First-principles data

Compound  Symmetry  Theory  Result
Zr₃Te₄  P6₃/m  r2SCAN+rVV10  density 6.19 g/cm³; energy above competing phases 1 meV/atom; cohesive energy 5.07 eV/atom; states at Fermi level 0.29 per eV per atom
PbBr₂Cl₂  C2/m  r2SCAN+rVV10  density 4.79 g/cm³; energy above competing phases 58 meV/atom; cohesive energy 2.56 eV/atom